Computed values

[r2SCAN] InLiMgO3 in Imm2: calculated lowest direct band-gap energy E_dir = 3.589 eV
[MS-PBEl] CdTe3Zn2 in C222_1, neutral Cd_Zn center (site 1 of 2), 24-atom cell, chemical potentials of the pure elements (remark: doubtful: it includes the strain energy of another functional's geometry): defect formation energy = 0.09 eV
[r2SCAN] La6PtSe5(010) surface in C2/m, 6.4 Å slab: E_surf = 0.86 J/m^2
[HSE06] ordered KLi2As0.5Sb0.5 in Pmm2, Sr_K center (site 2 of 2), site fraction 1/8: calculated energy separation between the highest filled and lowest empty states = 0.000 eV
[PBEsol] La4Pd3Rh in Cm: enthalpy of formation = -0.75 eV/atom
[r2SCAN] Ta3NbCo8 in P-4m2: lattice parameter a = 4.780 Å, unit cell dimension c = 6.760 Å
[PBEsol] D019 Ir3W, Mn_W center, x_Mn = 8.33%: density of states within about 0.4 eV of the Fermi energy = 0.550 states/eV per atom, spin polarization ratio near the Fermi energy = 8.01 %, net spin magnetic moment per cell = 3.966 Bohr magnetons, highest spin magnetic moment among all atomic sites = 3.405 Bohr magnetons
[PET-MAD-S 1.6 (machine-learned potential)] MgHgTe2 in Pmn21, (100) surface, 6.9 Å film: E_surf = 0.31 J/m^2
[PBEsol] TiV2 in Fd-3m, W substituting for Ti, 1 in 8: density of states within about 0.4 eV of the Fermi energy = 1.909 states/eV per atom
[r2SCAN+SOC] ordered W0.875Mo0.125 in R-3m, neutral V_W center (site 1 of 3), 32-site supercell: density of states within about 0.4 eV of the Fermi energy = 0.426 states/eV per atom
[PET-MAD-S 1.6 (machine-learned potential)] Ge6S3Se2Te in Cm, neutral Se_Ge center (next to 4 S, 1 Se and 1 Te), 36-atom cell, chemical potentials of the pure elements (remark: doubtful: it relaxed to a cell whose proportions differ from the given one's by over 8%): defect formation energy = 0.62 eV
[HSE06] Pb3S2I2, (110) film, about 12 Å thick (on the ordered crystal's own axes), with Sr for the outermost Pb: electron affinity χ = 3.68 eV
[vdW-DF-cx] 1T-PtSe2, Fe_Pt center, site fraction 1/9 (remark: doubtful: it includes the strain energy of another functional's geometry): substitution energy E_sub = 0.34 eV
[PET-OMat-S (machine-learned potential)] Cd2Gd3Pd3Sn in Amm2: polycrystalline transverse sound velocity = 1.631 km/s, θD from the mean sound velocity = 193.2 K
[rVV10] Hf3S5Te in P31m, atomically thin sheet, 1L: hole effective mass (harmonic mean over directions) = 0.266 m0
[HSE06] Cl6LaNa3(11-20) surface in R-3, 3.5 Å slab: E_surf = 0.18 J/m^2